* GaAs containing 10^18.5 Zn atoms/cm³, grown at 900 °C and anion richness 0.7 (0 = anion-poor, 1 = anion-rich): r2SCAN (remark: in holes, at the solubility limit) log₁₀(doping limit/cm⁻³) 20.75